{"formula": "Si(100)-(2×1), with one H on each dimer atom, after adsorbing 5.1 HF per nm²", "case": "removal of one surface atom as SiF3(g), 1.18 nm² cell", "xc": "rev-vdW-DF2//r²SCAN+rVV10", "remark": "not checked against measurements; a rebuilt layer, which a real surface needn't reach; an upper bound", "lowest-energy removal cost among the sites examined, any ligands taken off the surface [eV]": 3.07}